DFT results

Calculations on a (11-20) slab of w-BN (P6_3mc, hexagonal) (3.8 Å thick layer) with GGA-PBEsol yield an EA of 4.1 eV. Experimentally, BN (cubic, F-43m) has an electron affinity of -0.3 eV.

With LDA, we obtain for a two-dimensional structure of Al2SeS (P6_3mc, hexagonal) (N = 2 layers) (remark: doubtful) an EA of 4.2 eV.

Calculations on a sheet of 1T-HfS2 (P-3m1) (2 layers) with r2SCAN+rVV10 yield an EA of 5.2 eV.

With HSE06@PBE, we obtain for a (11-20) slab of CsRbI2 (R-3m, rhombohedral) (10.8 Å thick layer) an EA of 1.6 eV.

With rSCAN, we obtain for a (010) slab of Nb2O5 (Pmmn, orthorhombic) (19.3 Å thick layer) an EA of 4.6 eV. Measurements on Nb2O5 (phase not stated) find an electron affinity of 4.33 eV.

With HSE, we obtain for a (11-20) slab of CuPt-ordered In2SbAs (R3m, rhombohedral) (8.9 Å thick layer) an EA of 3.7 eV.

Calculations on a two-dimensional structure of 3R-GaSe (1-layer-thick film) with revPBE+D3(BJ) yield an EA of 3.6 eV. Experimentally, GaSe (phase not stated) has an electron affinity of 3.35 eV.

With r²SCAN, we obtain for a thin (110)-oriented layer of AlSb (≈9-Å-thick layer) an EA of 4.2 eV.

Calculations on a two-dimensional structure of Mg3CdI8 with PBE+D4 yield an EA of 4.0 eV.

With GGA-PBEsol, we obtain for a (110) slab of thortveitite-type Sc2Si2O7 (10.2 Å thick layer) an EA of 3.0 eV.

With LDA, we obtain for a (11-20) slab of Ge2STe (R3m, rhombohedral) (10.0 Å thick layer) an EA of 4.3 eV.

With HSE06@PBE, we obtain for a neutral Se-on-S antisite (Se_S) in a sheet of WSSe (-1% in-plane biaxial strain, 36-atom supercell) (remark: doubtful) an EA of 3.0 eV.

With LDA, we obtain for a two-dimensional structure of HfSeS (P3m1, trigonal) (1-layer-thick film) (remark: doubtful) an EA of 5.4 eV.

Calculations on a two-dimensional structure of WMoSe4 (Pmma, orthorhombic) (1-layer-thick film) with r2SCAN+rVV10 yield an EA of 3.9 eV.

With GGA-PBEsol, we obtain for a (100) slab of α-cristobalite SiO2 (10.1 Å thick layer) an EA of 4.7 eV. As measured, SiO2 (phase not stated) has an electron affinity of 0.9 eV.

With GGA-PBE, we obtain for a thin (110)-oriented layer of InAs (thickness ~9 Å, Sb replacing the outermost As atoms) an EA of 3.8 eV.

With PBEsol+D3, we obtain for a (11-20) slab of In2BAs3 (P3m1, trigonal) (6.0 Å thick layer) an EA of 4.1 eV.

Calculations on a (100) slab of CdZnO2 (Pmn2_1, orthorhombic) (10.2 Å thick layer) with HSE06@PBE yield an EA of 5.0 eV.

With RPBE+D3, we obtain for the (110) surface of zinc-blende AlP (F-43m) (3.9 Å film) an EA of 3.7 eV.

Calculations on a (110) slab of cubic CdTe (F-43m, cubic) (13.6 Å thick layer) with GGA-PBE yield an EA of 4.1 eV. In the lab, CdTe (F-43m) shows an electron affinity of 4.2 eV.

With GGA-PBE, we obtain for a thin (110)-oriented layer of MgO (thickness ~10 Å, Zn replacing the outermost Mg atoms) an EA of 4.4 eV.

With BLYP+D3, we obtain for a two-dimensional structure of In2SeS (R3m, rhombohedral) (N = 2 layers) (remark: doubtful) an EA of 4.9 eV.

With r²SCAN, we obtain for a (110) slab of sinoite (Si2N2O) (14.1 Å thick layer) an EA of 2.6 eV.

With PBEsol+U, we obtain for the (11-20) surface of Cu2InAlO4 (P-3m1) (6.1 Å film) an EA of 4.3 eV.